Computed values

[r²SCAN] (201) AlAsO3 surface in No. 62 (remark: perhaps lowered by a distortion): surface energy = 0.36 J/m²
[r2SCAN+U] Gd2CuO4 in I4/mmm: net magnetic moment = 0.00 μB per atom
[OFR2] Fe3Al in No. 225: volume = 11.5 Å³ per atom
[r²SCAN] Fe5Ni2 in No. 166: density = 8.12 g/cm³, energy above competing phases = 38 meV/atom, cohesive energy = 4.70 eV/atom, states at Fermi level = 0.76 per eV per atom
[diffusion Monte Carlo on cohesion (with LDA's fixed nodes)] SrZnAsF in No. 129: cohesive energy by diffusion Monte Carlo = 3.71 eV per atom
[r²SCAN] (113) CeCr2Si2C surface in No. 123: work function = 4.00 eV
[AFQMC on the volume (with the RPA's size correction)] Y2MgZrO6 in P21/c: bulk modulus by AFQMC = 152.8 GPa, volume by AFQMC = 12.16 Å³ per atom, correction by AFQMC to the volume = -0.3 %
[the RPA on formation and cohesion (on r2SCAN's orbitals)] Zr3Te4 in Cmmm: cohesive energy by the RPA = 4.73 eV per atom
[r2SCAN+rVV10] (10-14) TlInSe2 surface in No. 166: surface energy = 0.36 J/m²
[HSE] NbV3O8 in No. 10 (remark: the magnetic order is undecided): net magnetic moment = 0.33 μB per atom
[r²SCAN] Bi2O2(SO4) in No. 15: shear modulus = 40 GPa, Young's modulus = 106 GPa
[r2SCAN+rVV10] TlGe3SbTe5 in R3m: formation energy = -0.11 eV per atom